Co$_{3}$Fe$_{2}$Pt in Pmm2 | PBE | DOS near E$_{F}$ (about ±0.4 eV) 1.117 states/eV per atom | spin polarization near the Fermi level -45.53 % | largest local magnetic moment (spin contribution) 2.641 Bohr magnetons